First-principles data

We ran ωB97X-D3(BJ) on the gas-phase ligand-exchange reaction Al(CH3)3 + Si2H6 → AlH(CH3)2 + CH3SiH2SiH3 and found that its Al-H bond length in the first product (bond formed by the reaction) is 1.59 Å, its Al–H Mayer bond order in the first product (new bond) is 0.94, its net atomic charge of Al in the first product by Hirshfeld partitioning is 0.55 e, its Si-C distance (new bond, second product) is 1.88 Å, its Mayer bond order of the new Si-C bond in the second product is 1.11 and its Hirshfeld atomic charge of silicon at the reaction centre in the second product is 0.23 e.